PbSbO2Br in Cmcm, No. 63
functional: DFT (r2SCAN)
electron effective mass along c: 0.27 mₑ
me*[100]: 0.31 mₑ
effective mass of electrons along the crystallographic b axis: 0.52 mₑ

CuIn3Sb2Te2 in P-4m2, No. 115
functional: r2SCAN+rVV10
me* (∥ ab): 0.030 mₑ
electron effective mass along c: 0.029 mₑ

MnO(SO4) in Pnma, No. 62
functional: r2SCAN+U
effective mass of electrons along the crystallographic b axis: 0.56 mₑ
electron effective mass along c: 3.3 mₑ
me*[100]: 8.2 mₑ

alpha-cristobalite germanium(IV) oxide
functional: DFT (r2SCAN)
me* (∥ ab): 0.45 mₑ
electron effective mass along c: 0.47 mₑ

MnC6H2O4N2·2H2O in P-1
functional: r2SCAN+rVV10
me* at 15° from a: 1.1 mₑ
effective mass mn* for electrons 20° away from [111]: 3.2 mₑ
effective mass mn* for electrons 7° away from [01−1]: 4.4 mₑ

Cs4Cd2PbSn in Amm2, No. 38
functional: DFT (r2SCAN)
effective mass of electrons along the crystallographic b axis: 0.47 mₑ
me*[100]: 0.55 mₑ
electron effective mass along c: 0.71 mₑ

perite PbBiO2Cl
functional: DFT (r2SCAN)
electron effective mass along c: 0.28 mₑ
me*[100]: 0.29 mₑ
effective mass of electrons along the crystallographic b axis: 0.64 mₑ

K2BaNpO5 in Immm
functional: DFT (r2SCAN)
me*[100]: 1.9 mₑ
effective mass of electrons along the crystallographic b axis: 4.4 mₑ

Ba(OH)2·3H2O in Pnma, No. 62
functional: r2SCAN+rVV10
effective mass of electrons along the crystallographic b axis: 0.46 mₑ
me*[100]: 0.46 mₑ
electron effective mass along c: 0.47 mₑ

SmTbO2Se in P3m1
functional: DFT (r2SCAN)
me* (∥ ab): 0.57 mₑ
electron effective mass along c: 0.80 mₑ

Li2MnRhO6 in C2, No. 5
functional: DFT (r2SCAN)
effective mass of electrons along the crystallographic b axis: 5.5 mₑ
me* at 12° from a: 8.1 mₑ
conduction-band effective mass at 12° from the normal to the (001) plane: 20 mₑ

AgScPuS4 in Imma, No. 74
functional: DFT (r2SCAN)
electron effective mass along c: 23 mₑ
effective mass of electrons along the crystallographic b axis: 31 mₑ
me*[100]: 48 mₑ

BaReO4Cl in Pmn21
functional: DFT (r2SCAN)
electron effective mass along c: 6.6 mₑ
me*[100]: 14 mₑ

Li2B12H12 in P2_1/c, No. 14
functional: DFT (r2SCAN)
conduction-band effective mass at 2° from the normal to the (001) plane: 0.47 mₑ
effective mass of electrons along the crystallographic b axis: 0.56 mₑ
me* at 2° from a: 0.59 mₑ

Sr6Rh5O15 in R32, No. 155
functional: DFT (r2SCAN)
me* (∥ ab): 35 mₑ
electron effective mass along c: 18 mₑ

K2UNpS6 in P2_1/c, No. 14
functional: r2SCAN+rVV10
electron mass in a direction 3° away from the perpendicular to the b–c plane: 19 mₑ
effective mass of electrons along the crystallographic b axis: 24 mₑ
electron effective mass me* at 3° from c: 28 mₑ

Ba3P2 (tribarium diphosphide) in I-42d, No. 122
functional: r2SCAN+rVV10
me* (∥ ab): 1.9 mₑ
electron effective mass along c: 0.38 mₑ

TlAg2UCl8 in P-1, No. 2
functional: r2SCAN+U
conduction-band effective mass at 18° from the normal to the (001) plane: 10 mₑ
electron mass in a direction 4° away from the perpendicular to the b–c plane: 20 mₑ

Na4ZnNp3N8 in R-3m, No. 166
functional: DFT (r2SCAN)
me* (∥ ab): 2.5 mₑ
electron effective mass along c: 37 mₑ

RhTe6Br3 in R-3c
functional: r2SCAN+rVV10
me* (∥ ab): 0.80 mₑ
electron effective mass along c: 0.31 mₑ

Cs3(B12H12)I in R-3m
functional: DFT (r2SCAN)
me* (∥ ab): 0.40 mₑ
electron effective mass along c: 0.53 mₑ

CdZn(SCN)4 (cadmium zinc thiocyanate) in I-4, No. 82
functional: DFT (r2SCAN)
me* (∥ ab): 3.0 mₑ
electron effective mass along c: 3.2 mₑ

Sc2(SO4)3 (scandium sulphate) in R-3c, No. 167
functional: DFT (r2SCAN)
me* (∥ ab): 12 mₑ
electron effective mass along c: 6.2 mₑ

Na3TlCl6 in C2
functional: r2SCAN+rVV10
effective mass mn* for electrons 2° away from [101]: 0.95 mₑ
effective mass of electrons along the crystallographic b axis: 1.4 mₑ
electron effective mass along [10−1]: 2.1 mₑ